compound & space group & system & method & remark & result \\
\hline
zirconium disilicide (ZrSi2) & Cmcm & off-center substitutional H at the Si site, 4c silicon site, first neighbor another silicon atom 2.39 Å away & LAK + defect scattering theory & not checked against measurements; may not be converged with the cell's size; another form has nearly the same energy & average residual resistivity per at.% over crystal directions, dilute limit 23.1 μΩ cm per at.% \\
beta-trisilicon tetranitride & P6_3/m & substitutional In on the Si site, -1 charge state, 1 × 10²⁰ defects per cm³, excluding phonon scattering by free carriers & r2SCAN + T-matrix and Boltzmann transport & this method missed its lab check on dopants that give free carriers; the defect's scattering is probably a little low; may not be converged in the phonon mesh; this method makes the pure crystal's conductivity far too high & in-plane (⊥ c) lattice thermal conductivity at room temperature 49.8 W/mK; c-axis lattice thermal conductivity κL at room temperature 89.4 W/mK \\
aqueous species Ni(CH4N2O)(H2O)5²⁺ & - & octahedral, triplet, ligand bound by 1 carbonyl O; ligand, in any protonation state: urea & B3LYP-D4/C-PCM with no outer waters & - & O–H bond length for the most positively charged H 0.972 Å; zero-point energy correction 493.9 kJ/mol; Ni coordination number 6 \\
a-InGaZnO4 cooled at a rate of 3 × 10¹² K/s & - & Ga atom (bonded to 4 O at 1.83 to 1.91 Å), defect-free quenched configuration #3 & r²SCAN & such values missed their lab check; a learned potential made the glass & ⁷¹Ga C_Q -10.6 MHz; ηQ 0.89 \\
aqueous conversion of [TeO(C2H4NO2)(OH)4]⁻ (octahedral, singlet, ligand bound by 1 amine N) to [TeO2(C2H4NO2)(OH)2]⁻ (octahedral, singlet, ligand bound by 1 amine N and 1 carboxyl O) & - & balanced by liquid water; ligand, in any protonation state: glycinate & ωB97M-V/SMD//B3LYP-D4 with no outer waters & not checked against measurements & standard-state Gibbs free energy change (25 °C) 7.4 kJ/mol \\
non-crystalline SiO2 with 4.1 surface OH groups per square nanometer & - & reaction [C2H3O2]* + Hf(OiPr)4 → OiPr* + [C2H3O2]Hf(OiPr)3 (Hf(OiPr)4 = tetraisopropoxohafnium) at a full inhibitor layer of acetic acid (bound by AcOH + OH* → C2H3O2* + H2O; 3.4 per nm²), lateral cell area: 1.45 nm² & optB88-vdW//r2SCAN+rVV10 & not checked against measurements; one patch of a glass that a learned potential made; the slab has a lower form & ΔE, separated reactants → adsorbed products -1.97 eV; ΔE, separated reactants → separated products -0.27 eV \\
gas-phase dissociative electron attachment e⁻ + IrCp(SMe2) → Ir(SMe2) + Cp⁻ & - & - & PBE0-D3(BJ)//ωB97X-D3(BJ) & not checked against measurements; a ground state's spin is unsure & reaction threshold energy from thermochemistry at 0 K 1.76 eV \\
phi-AgIn2 & I4/mcm & (110) top surface, current along [1-11], single crystal with fully diffuse surfaces & r2SCAN + a Boltzmann size-effect model & not checked against measurements; its bulk resistivity comes from a calculation that missed its lab check & square-wire resistivity at 295 K and 5 nm linewidth 27.0 μΩ cm; square-wire resistivity at 295 K and 10 nm linewidth 20.0 μΩ cm; square-wire resistivity at 295 K and 20 nm linewidth 16.4 μΩ cm \\
In2O3 in the amorphous phase & - & In atom (bonded to 5 O; 3.38 Å from the defect) at interstitial H (charge -1; as H on metal; nearest metals In at 2.0 Å, In at 2.0 Å, In at 2.6 Å, In at 2.8 Å and In at 3.4 Å) & r²SCAN & not checked against measurements; a learned potential made the glass; usually not the lowest form at this charge; without the cell's charged background, about 0.2 eV higher per unit of positive charge; with the core hole its sign may differ & initial-state In 1s core-level binding energy shift relative to the In average in the defect-free film 0.17 eV; initial-state contribution to the In 1s binding energy shift, referenced to the same atom with no defect present -0.03 eV \\
m-hafnium(IV) oxide & - & substitutional Ir on the Hf site, in the q = -1 charge state & r²SCAN & - & mean Bader charge on 2 Hf atoms at 3.3 Å from the defect centre 2.65 e; Bader charge on a single Hf atom at 3.4 Å from the defect centre 2.65 e; Bader charge on a single O atom at 3.4 Å from the defect centre -1.30 e; mean Bader charge on 2 Hf atoms at 3.6 Å from the defect centre 2.65 e; Bader charge on a single O atom at 3.6 Å from the defect centre -1.29 e; mean Bader charge on 2 Hf atoms at 3.8 Å from the defect centre 2.63 e \\
monoclinic P21/c ZrO2 doped with 3.12% Ge on the cation sites & - & zero external stress, random alloy modelled by one Zr31GeO64 SQS & r2SCAN+rVV10 & not checked against measurements & energy relative to the polar orthorhombic Pca2_1 phase -30.9 meV per formula unit \\
hydroxylated wurtzite ZnO(0001) (5.6 bridging OH/nm²) & - & RuO4 adsorbed, lateral cell area: 1.08 nm² & rev-vdW-DF2//r2SCAN+rVV10 & not checked against measurements; includes a rearrangement of the surface; the polar slab has an unscreened field & molecular adsorption energy (negative if bound) -0.93 eV \\
thermal-mode ALD of Al3Ti, step 1 TiF4, step 2 Al(C2H5)3, on the Al-terminated Al3Ti(110) growth surface & - & doses: 10 Pa for 2 s then 100 Pa for 10 s, with 5 s purges & a mean-field microkinetic model on optB88-vdW//rev-vdW-DF2 (worse than guessing on published processes) & this model missed its lab check; saturation is unsure, as dense layers rebuild the surface; no growth of Al3Ti, with solid TiC favoured; that may be false, as this functional puts deposition too far uphill; a gap in growth may be false, as a full layer can jam in the model & net growth per cycle of aluminum at a deposition temperature of 200 °C 0.00 atoms/nm²; net growth per cycle of titanium at a deposition temperature of 200 °C 0.031 atoms/nm² \\
Al2SiO5 glass & - & one H2 molecule, min.-energy site, 1 cell, d(center–nearest atom) = 2.68 Å in pristine glass, min. contact d(H···O) = 2.50 Å & PBE0-D3(BJ) on r2SCAN+rVV10 geometries & not checked against measurements; a learned potential made the glass & insertion energy (from the gas phase, negative when bound) -0.15 eV \\
orthorhombic Pca2₁ HfO2 with Si on 12.5% of cation sites, the dopants ordered in consecutive neighbouring cation planes perpendicular to the polar phase's a axis & - & fully relaxed Hf28Si4O64 supercell, single-domain, x_1 along the long axis and x_3 along P, with P referenced to fluorite & r²SCAN & not checked against measurements & piezoelectric strain constant d33 -1.3 pm/V; piezoelectric strain constant d31 -4.2 pm/V; piezoelectric strain constant d32 -1.2 pm/V; piezoelectric strain constant d15 -4.0 pm/V; piezoelectric strain constant d24 8.3 pm/V; clamped-film piezoelectric coefficient d33,f along c -2.88 pm/V \\
reaction Ta(N(CH3)2)2(NH)* + H* → Ta(N(CH3)2)(NH)* + HN(CH3)2* on N-terminated ε-TaN(10-11) & - & - & r2SCAN+rVV10//rev-vdW-DF2 & this method puts whole depositions too far uphill & ΔE_rxn (species adsorbed separately) 1.32 eV \\
S at the Σ19 (331)[1-10] symmetric tilt grain boundary in fcc Cu & - & interstitially segregated, 0.9 solute atoms per square nanometre & LAK + Landauer transport & the same calculation in r2SCAN missed its lab check on pure metals' clean boundaries; may not be converged & change in specific resistance relative to the clean grain boundary 0.096 fΩ m²; area-specific resistance 0.360 fΩ m²; mean electron reflection probability 29.3 %; Landauer conductance divided by cross-sectional area 0.8146 ×10¹⁵ S/m² \\
surface dissociation step PF2* + * → PF* + F* on Ni/Si-terminated NiSi(111) & - & - & optB88-vdW//rev-vdW-DF2 & not checked against measurements & ΔE_rxn (species adsorbed separately) -1.44 eV \\
the gas-phase dissociative ionization e⁻ + B(O)H → BO⁺ + H + 2 e⁻ & - & - & CCSD(T)//ωB97X-D3(BJ) & not checked against measurements & reaction threshold energy from thermochemistry at 0 K 17.76 eV \\
gaseous AlF3(NHMe2) & - & name: (dimethylamine)trifluoroaluminium & binary-encounter-Bethe (BEB) theory on Hartree-Fock orbitals with an ωB97M-V threshold & not checked against measurements & peak electron-impact total ionization cross section (TICS) 11.7 Å²; E(σ_max) for electron-impact ionization 98 eV \\
tin-doped o-HfO2 (Pbcn), dopant content 12.5% of cation sites & - & zero external stress, random alloy modelled by one Hf28Sn4O64 SQS & r2SCAN+rVV10 & - & effective coordination number of Sn 5.9; average length of bonds to Sn 2.066 Å; effective coordination number of Hf 5.8; average length of bonds to Hf 2.081 Å; effective coordination number of O 2.9; average length of bonds to O 2.079 Å \\
the aqueous cleavage of the Si-Si bond of Si(OSiH3)(SiH3)2-SiH3 (a cluster model of silicon under its native oxide) by water & - & 3 further explicit waters, in pure water, associative path & LC-ωPBE-D3(BJ)/SMD//B3LYP-D4 & this method missed its lab check & ΔG of the reactant complex vs. separated reactants (25 °C) 24.4 kJ/mol; G_rel of the 1st TS (Si–O formation with 2-fold H transfer, 25 °C, separated reactants as reference) 97.2 kJ/mol; Gibbs free energy of the first intermediate (adduct) relative to the separated reactants at 25 °C 97.6 kJ/mol; free energy of the Si–Si cleavage transition state TS2 at 25 °C relative to the reactants at infinite separation 119.9 kJ/mol; G(INT2) − G(separated reactants) at 25 °C (bond broken, new group on the center) 115.4 kJ/mol; Gibbs energy ΔG of the post-reactive complex relative to the reactants at infinite separation (25 °C) -59.6 kJ/mol \\
freestanding (101)-oriented ZrO2 thin film 8 cation layers thick, cut from the ferroelectric orthorhombic Pca2_1 phase & - & in-plane lattice biaxially strained by -1.5%, c is the polar axis, negative face decorated with H⁺ and positive face with OH⁻, each at 1 per 36 Å² & r2SCAN+rVV10 & not checked against measurements & mean Bader charge of the cations in cation layer 7 from the face the polarization points toward 2.67 e; mean Bader charge of the cations in cation layer 8 from the face the polarization points toward 2.61 e \\
alpha-Al2O3 & R-3c & W on Al's site, charge +3, no free-carrier scattering, 1e20 defects/cm³, averaged over directions & r2SCAN + T-matrix and Boltzmann transport & this method missed its lab check on dopants that give free carriers; the defect's scattering is probably a little low & phonon thermal conductivity at 200 K 34.2 W/mK; phonon thermal conductivity at 400 K 18.5 W/mK; phonon thermal conductivity at 600 K 13.3 W/mK \\
BH2Cl* → BH2* + Cl* on Rh(211) & - & - & RPBE//rev-vdW-DF2 & - & forward activation barrier from the adsorbed reactant 0.26 eV; saddle-point energy with respect to the gaseous reactant -1.34 eV \\
gas-phase dipolar dissociation e⁻ + CuI → Cu⁺ + I⁻ + e⁻ & - & - & B2GP-PLYP-D3(BJ)//ωB97X-D3(BJ) & not checked against measurements & reaction threshold energy from thermochemistry at 0 K 7.67 eV \\
sulfur segregated at the Rh(111)∥Ti(0001) coincidence interface & - & solute coverage 1 atom per 1.00 nm², 16:13 coincidence cell, 13.9° rotation, Ti strained 1.6% and 1.6% & RPBE & the same calculation in r2SCAN missed its lab check; an idealized interface, with no sites tried inside the Ti; a lower, rearranged form isn't counted; the conductor would break within itself first & solute-induced change in the work of separation per solute atom in the Rice-Wang model, solute on the Rh side after fracture (negative = embrittling) -2.23 eV \\
gas-phase dissociative ionization e⁻ + Si(NEtMe)(OMe)2 → Si(OMe)2⁺ + NEtMe + 2 e⁻ & - & - & B2GP-PLYP-D3(BJ)//ωB97X-D3(BJ) & not checked against measurements & reaction threshold energy from thermochemistry at 0 K 10.37 eV \\
gas-phase dissociative electron attachment e⁻ + GaH3(NHMe2) → GaH3⁻ + HNMe2 & - & - & r2SCAN-D4//ωB97X-D3(BJ) & not checked against measurements & reaction threshold energy from thermochemistry at 0 K 0.65 eV \\
Si–Si bond oxidation in Si(OH)3-SiH3 (Si cluster model) by aqueous HO2⁻ & - & multi-step oxidation in 1 M etchant, no added explicit water molecules & DLPNO-CCSD(T)/CBS//B3LYP-D4 plus ωB97M-V/SMD solvation & this method missed its lab check; with so few waters the separated reactants lie too high, so the etchant seems too reactive & ΔG of the reactant complex vs. separated reactants (25 °C) -31.3 kJ/mol; free energy of TS1 (Si–O formation with H transfer) relative to the isolated reactants at 25 °C 3.2 kJ/mol; ΔG(INT) vs. separated reactants (adduct, 25 °C) -32.9 kJ/mol; G_rel of TS2 (Si–O formation + Si–Si scission + O–O scission + H transfer, 25 °C, zero at isolated reactants) -17.6 kJ/mol; Gibbs energy ΔG of the post-reactive complex relative to the reactants at infinite separation (25 °C) -585.2 kJ/mol \\
gaseous SiClBrI2 & - & name: bromochlorodiiodosilane & r2SCAN-D4//ωB97X-D3(BJ) & not checked against measurements & adiabatic IP (cation undergoes rearrangement) 9.20 eV; VEA 0.55 eV; adiabatic electron affinity 1.76 eV; VDE of the anion 2.79 eV \\
zinc-blende Si0.5Ge0.5 & - & substitutional Hg on the Si site, an ordered alloy, charge -2, atom: Si with 4 Ge at 2.37 to 2.41 Å, 3.9 Å from the defect & PBEsol ΔSCF on r2SCAN geometries & such values missed their lab check; one k-point can split like atoms by about 0.3 eV; the frozen core may make Si's shifts 10 to 20% too large & Si 2p core-level shift (CLS) referenced to the ideal bulk crystal -0.55 eV \\